aqueous-phase [Zn(C2H7NO)(OH)(H2O)]+, tetrahedral, singlet, ligand bound by 1 alcohol OH and 1 amine N, protonated at coordinated alcohol O; ligand, in any protonation state: ethanolamine by B3LYP-D4/C-PCM with 12 explicit outer waters => mean coordination bond length ⟨Zn–N(amine)⟩ 2.033 Å, mean bond length from Zn to the ligand's alcohol OH 2.107 Å, Zn–O(H) bond length (avg.) 1.926 Å, average Zn–OH₂ bond length 1.991 Å, nHB donated to outer-shell waters 6, number of solute–outer water hydrogen bonds with the solute as acceptor 3
H2O on AlN(0001) with 0.75 F per top Al atom, molecularly adsorbed at 1.00 per nm² by r²SCAN+rVV10 (remark: the slab has an unscreened polarization field; a bond of the surface opens) => surface deformation energy 0.57 eV, ΔE_def of the adsorbate 0.07 eV, interaction energy of adsorbate and substrate frozen in their adsorbed geometries -2.99 eV, adsorption energy contribution from nonlocal vdW correlation -0.11 eV, ΔZPVE upon adsorption 0.13 eV, highest-frequency harmonic mode of the adsorbate 3489 cm-1
monoclinic Ga2O3, Ca dopant on a Ga site, octahedrally coordinated Ga site, q = -1, defect density 1e20 cm⁻³, without phonon-carrier scattering by PBEsol (partly with r²SCAN force constants) + T-matrix and Boltzmann transport (remark: the same calculation in r2SCAN missed its lab check on dopants that give free carriers; the defect's scattering is probably a little low) => average defect scattering rate of 1.5 THz phonons from the force-constant difference alone 1.9 ns⁻¹, average defect scattering rate of 2 THz phonons from the force-constant difference alone 9.0 ns⁻¹, average defect scattering rate of 3 THz phonons from the force-constant difference alone 69 ns⁻¹, average defect scattering rate of 4 THz phonons from the force-constant difference alone 56 ns⁻¹, average defect scattering rate of 6 THz phonons from the force-constant difference alone 44 ns⁻¹
gaseous TeOBr2⁺, doublet, cation of: dibromooxotellurium by ωB97X-D3(BJ) => Te–O distance 1.896 Å, center-to-ligand Te-Br separation 2.392 Å, angle subtended at Te by two Br atoms 100 degrees, Br–Te–O interatomic angle 99 degrees
amorphous Al2O3 with 7.2 F per nm², reaction Al(PMe3)2* + 3 F* → Al vacancy + AlF3(PMe3)2(g) at a top Al atom (originally bonded to 2 O and 2 F), 1.11 nm² cell by rev-vdW-DF2//r²SCAN+rVV10 (remark: not checked against measurements; a state may be metastable; crowded by its periodic images; one patch of a glass that a learned potential made; the surface is metastable, as it has a lower form) => etch product desorption energy 2.40 eV
gaseous SbFBr, name: bromofluoroantimony by ωB97M-V//ωB97X-D3(BJ) => ΔE for cation relaxation from the neutral equilibrium structure -0.12 eV
gaseous P(NH2)3, name: triaminophosphine by PBE0-D3(BJ)//ωB97X-D3(BJ) (remark: not checked against measurements) => vertical IP 8.25 eV, adiabatic ionisation energy 7.32 eV
non-crystalline InGaZnO4 formed by cooling at 270 kelvin per picosecond, O atom (bonded to 1 Ga and 2 Zn; 3.31 Å from the defect) at an O vacancy (charge +2; the missing O was bonded to 1 Ga and 2 Zn; nearest metals Ga at 2.0 Å, Ga at 3.0 Å, Zn at 3.0 Å, Zn at 3.0 Å and Ga at 3.1 Å) by LAK on r²SCAN geometries (remark: such values missed their lab check; a learned potential made the glass; includes a lasting rearrangement of the glass) => C_Q(¹⁷O) 5.35 MHz
3R-MoS2 (R3m, #160), Cu interstitial by HSE06 hybrid DFT => shortest Cu–S separation, defect charge +1 2.13 Å
the gas-phase dissociative electron attachment e⁻ + Ru(C6H6)(C4H6) → Ru(C4H6)⁻ + C6H6, ligand: butadiene by PBE0-D3(BJ)//ωB97X-D3(BJ) (remark: not checked against measurements) => 0 K thermochemical limit for the reaction 2.60 eV
amorphous Ta2O5 film surface with an areal OH density of 4.7/nm², MoO2Cl2 adsorbed on a full inhibitor layer of bis(dimethylamino)dimethylsilane (bound by SiMe2(NMe2)2 + H* → SiC4H12N* + C2H7N; 3.1 per nm²), less one molecule per cell,, 1.27 nm² periodic slab model by r²SCAN+rVV10 (remark: a better pose may have been missed; one patch of a glass that a learned potential made; the slab has a lower form) => closest O···H contact, O of the molecule to H of the surface 1.80 Å, height of the precursor Mo atom above the topmost heavy atom of the undisturbed layer -0.8 Å, net Bader charge of the adsorbed molecule -0.09 e
gas-phase oxidative addition Ru(dmbd)(CO)2 + H2 → RuH2(dmbd)(CO)2, dmbd: 2,3-dimethylbutadiene by ωB97M-V//ωB97X-D3(BJ) (remark: this method missed its lab check on transition metals' reaction enthalpies; a species has a lower, rearranged form; the path may end in a higher isomer of the product) => 298 K reaction enthalpy -57.9 kJ mol⁻¹, Gibbs free energy of the products relative to the reactants at 100 °C and 1 bar -11.8 kJ mol⁻¹, Gibbs free energy of the products relative to the reactants at 200 °C and 1 bar 0.5 kJ mol⁻¹, Gibbs free energy of the products relative to the reactants at 300 °C and 1 bar 13.0 kJ mol⁻¹, Gibbs free energy of the products relative to the reactants at 400 °C and 1 bar 25.4 kJ mol⁻¹
amorphous In-Ga-Zn-O (In:Ga:Zn = 1:3:2), Zn atom (neighbours O at 1.90, 1.96, 2.02, 2.10 and 2.13 Å; nearest metal Ga at 2.73 Å; 3.67 Å from the defect) at interstitial H (charge 0; as H on metal; nearest metals Zn at 1.6 Å, In at 2.2 Å, Ga at 2.5 Å, Ga at 3.1 Å and Ga at 3.2 Å) by r2SCAN meta-GGA (remark: a learned potential made the glass; the structure isn't a minimum in HSE06; this form is never the stable one in HSE06) => l = 0 component of the spin population in the atom's PAW augmentation sphere -0.007 electrons, spin-up minus spin-down p occupancy of the atom's PAW sphere 0.000 electrons, l = 2 spin population in the atom's PAW augmentation sphere 0.071 electrons
Si(100)-(2×1), with one H on each dimer atom, etch step (*Si)2(*SiH)SiH + H2(g) → (*Si)(*SiH)SiH2 + *SiH (H2 breaking the Si-Si back bond), 1.18 nm² cell by r²SCAN+rVV10 => ΔE_ZPE for the barrier measured from the adsorbed state -0.01 eV, zero-point energy correction to the transition-state energy, relative to the separated reactants 0.04 eV, zero-point energy correction to the pre-reaction adsorption energy 0.04 eV, change in zero-point energy from the separated reactants to the product 0.14 eV
SiF(CH3)2 on Ir(111) by r²SCAN+rVV10//rev-vdW-DF2 (remark: the same calculation in rev-vdW-DF2 missed its lab check) => formation energy with CH4(g), SiH4(g), HF(g) and H2(g) as reference species -2.49 eV
gaseous InCl3⁺, doublet, cation of: indium trichloride by ωB97X-D3(BJ) => In partial atomic charge (Hirshfeld) 0.87 e, lowest Hirshfeld (stockholder) charge at any one chlorine centre -0.04 e, maximum Hirshfeld partial charge among the Cl atoms 0.09 e, Hirshfeld atomic spin population of indium 0.01, lowest Hirshfeld spin population on a single Cl atom 0.00, max. Hirshfeld spin on any one Cl atom 0.50
gas-phase dissociative electron attachment e⁻ + PH2(NHMe) → PH(NHMe) + H⁻ by PBE0-D3(BJ)//ωB97X-D3(BJ) (remark: not checked against measurements) => 0 K thermochemical limit for the reaction 2.47 eV
antipolar orthorhombic HfO2 (space group Pbca) with substitutional tin at 6.25% of cation sites and charge-uncompensated vacancies at 1.56% of O sites, stress-free, Hf30Sn2O63 SQS supercell, one configuration by r2SCAN meta-GGA (remark: not checked against measurements) => shortest cell edge in the pseudocubic setting 4.998 Å, middle pseudocubic lattice parameter 5.075 Å, max(apc, bpc, cpc) 5.235 Å
Ce:Hf0.5Zr0.5O2 in the antipolar Pbca phase, 6.25 cation% Ce, film constrained in plane to the (111) net of the polar phase, biaxially strained by -2%, own lowest-energy orientation, alloy modeled by one Hf15Zr15Ce2O64 SQS by r²SCAN+rVV10 (remark: not checked against measurements) => calculated E_gap (counting any defect levels) 2.6 eV
decomposition of surface-bound CH3CHCHC to surface-bound CH3CCHC and hydrogen adatom on Ru(10-11) by r²SCAN+rVV10//rev-vdW-DF2 (remark: the same calculation in rev-vdW-DF2 missed its lab check) => reaction barrier measured from the adsorbed reactant 0.28 eV
ferroelectric o-phase (Pca21) HfO2 (001) layer between two grounded Ti (0001) contacts, 8 cation planes thick, hcp Ti strained to fit the film, abrupt single-domain model, polarization counted from cubic fluorite, at the interface that the polarization points away from by r²SCAN+rVV10 (remark: not checked against measurements) => areal density of O(film)–Ti(electrode) contacts 22.9 per nm², shortest contact distance between film O and electrode Ti atoms 2.07 Å, mean contact distance d(O_film–Ti_electrode) 2.15 Å, areal density of Hf(film)–Ti(electrode) contacts 28.0 per nm², shortest contact distance between film Hf and electrode Ti atoms 2.91 Å, mean contact distance d(Hf_film–Ti_electrode) 3.43 Å
aqueous cleavage of the Si-B bond of SiH2(OH)-BH3⁻ (a cluster model of boron-doped silicon) by HF2⁻, 3 additional explicit water molecules, 1 M etchant, direct pathway without adduct formation by ωB97M-V/SMD//B3LYP-D4 (remark: this method missed its lab check; continuum solvation is poor at so high a charge) => complexation free energy at 25 °C (reactant complex minus separated reactants) 25.0 kJ mol⁻¹, TS1 Gibbs energy minus the sum of the isolated reactant Gibbs energies (H transfer, T = 25 °C) 117.1 kJ mol⁻¹, ΔG of the pre-cleavage intermediate measured from the separated reactants at 25 °C 52.3 kJ mol⁻¹, Gibbs energy of the second transition state relative to the separated reactants (Si-F forms and Si-B breaks, 25 °C) 57.3 kJ/mol, G(product complex) − G(separated reactants) at 25 °C -96.9 kJ mol⁻¹
rutile TiO2 with 2 La for Ti and 1 W for Ti in 8 formula units, lowest arrangement found, stress-free, space group P1, the ideal rutile cell's axes a ≤ b by DFT (PBEsol) (remark: the same calculation in PBEsol on the r2SCAN+rVV10 structure missed its lab check; the rutile cell is partly reconstructed) => a-axis high-frequency permittivity ε∞ 5.02, high-frequency relative permittivity ε∞ in the b direction 4.91, optical dielectric constant along the c axis 5.25
amorphous oxide of In and Ga in the atomic ratio 3:1, O atom (neighbours Ga at 1.91 Å (which has 4 O), In at 2.18 Å (5 O), In at 2.29 Å (6 O), In at 2.36 Å (6 O); 3.76 Å from the defect) at an O vacancy (charge +2; the missing O was bonded to 2 In and 2 Ga; nearest metals In at 2.2 Å, Ga at 2.4 Å, In at 2.5 Å, Ga at 2.6 Å and Ga at 3.4 Å) by r²SCAN with half a core hole (remark: such values missed their lab check; a learned potential made the glass; includes a lasting rearrangement of the glass) => chemical shift of the O K absorption edge onset vs. the same atom with the defect absent 0.12 eV, shift in the center of gravity of the O K-edge absorption relative to the same atom without the defect -0.28 eV
Cl-covered RuAl(110) at a coverage of 16.0 Cl atoms/nm², starting from the clean surface, in-plane supercell area: 1.00 nm2 by r²SCAN+rVV10 (remark: a rebuilt layer, which a real surface needn't reach; r2SCAN+rVV10's magnetism here may be an artefact) => pre-modification mean Bader charge of surface Al that becomes bonded to 1 added Cl 1.72 e, average Bader charge on surface Al atoms with 1 added Cl, after surface modification 2.15 e, mean Al–Ru back-bond length before modification, for back bonds that stay intact, surface Al bonded to 1 of the added Cl 2.574 Å, post-modification average Al–Ru back-bond distance (unbroken bonds) at surface Al sites with 1 added Cl 2.612 Å
the gas-phase ligand exchange NbBr5 + Al(CH3)3 → Nb(CH3)Br4 + Al(CH3)2Br by ωB97X-D3(BJ) => length of the new niobium–carbon bond in the first reaction product 2.14 Å, BO_Mayer(Nb–C) of the new bond in product 1 1.14, q_Hirshfeld(Nb) in product 1 0.66 e, Al-Br bond length in the second product (bond formed by the reaction) 2.27 Å, Mayer bond order (MBO) of the newly formed Al–Br bond in the second product 1.12, q_Hirshfeld(Al) in product 2 0.55 e
cubic InP (F-43m, #216), N dopant on a P site complexed with a P monovacancy, in the lowest-lying minimum on its diffusion path by DFT (PBEsol) (remark: a rival form or path lies close; the same calculation in r2SCAN missed its lab check) => lowest diagonal component of the elastic dipole tensor in its principal axes, for charge state +1 and a Fermi level at the valence band edge (positive if it swells the crystal) -18.3 eV, elastic dipole tensor, middle principal component, q = +1, EF at VBM, positive if the defect expands the lattice -15.1 eV, elastic dipole tensor, max. principal value (q = +1, EF at VBM, > 0 for expansion) -9.5 eV
2H-WS2 (P63/mmc, #194), Ru interstitial by r²SCAN+rVV10 (remark: this charge state isn't settled) => shortest Ru–S separation, defect charge +1 2.24 Å, shortest Ru–S separation, defect charge 0 2.21 Å
amorphous In-Ga-Zn-O (In:Ga:Zn = 3:1:1), O atom (bonded to 3 In; 3.00 Å from the defect) at an O vacancy holding one H (charge -1; as H on metal; the missing O was bonded to 2 In and 1 Zn; nearest metals In at 1.6 Å, In at 2.1 Å, In at 2.2 Å, Zn at 2.6 Å and Zn at 3.1 Å) by r2SCAN meta-GGA (remark: such values missed their lab check; a learned potential made the glass; it may ionize in a larger cell; metals trap two of the electrons, and in HSE06 such forms are almost never as stable as charge +1) => C_Q(¹⁷O) -3.71 MHz, asymmetry ηQ of the quadrupole coupling tensor 0.53
aqueous cleavage of the Sn-O bond of Sn(CH3)(OH)2-OSn(OH)2CH3 (a cluster model of a tin-oxo resist) by HF2⁻, explicit solvation by 3 further H2O, 1 mol dm⁻³ etchant, mechanism in which the metal first coordinates the new ligand by ωB97M-V/C-PCM//B3LYP-D4 (remark: this method missed its lab check; includes the metal's uptake of water; the metal may hold too few waters; forms with a further bridge, which can be much lower, were left out) => complexation free energy at 25 °C (reactant complex minus separated reactants) 23.7 kJ mol⁻¹, ΔG(INT1) at 25 °C relative to separated reactants (scissile bond intact, incoming non-water ligand coordinated to the metal) -35.0 kJ mol⁻¹, ΔG_TS2 relative to the free reactants (Sn-F bond forming, T = 25 °C) -12.5 kJ mol⁻¹, free energy of intermediate 2, with the bond unbroken and a new non-aqua ligand on the metal centre, relative to the isolated reactants at 25 °C -66.7 kJ mol⁻¹, relative free energy of TS3 (2 H transfers, 25 °C, isolated reactants = 0) -36.1 kJ mol⁻¹, ΔG(separated reactants → Int3, 25 °C) with the bond unbroken and a new metal-bound group other than H₂O -63.4 kJ mol⁻¹
adsorbed Mo(CO)5 on Si-terminated Mo3Si(110) by rev-vdW-DF2 (remark: a bond is so stretched that an adsorbate may be little more than its pieces) => longest C–O bond in the adsorbed species 1.28 Å
monoclinic HfO2 (P21/c), interstitial Ag, net spin 0 μB at charge +1 and 1 μB at charge 0 by HISS (remark: one charge is never the lowest (negative U); from an extrapolated curve; such values missed their lab check) => energy released on relaxing charge state 0 from the equilibrium geometry of charge state +1 to its own 1.00 eV, Huang–Rhys factor for lattice relaxation after the charge-state change +1 → 0, evaluated in charge state 0 27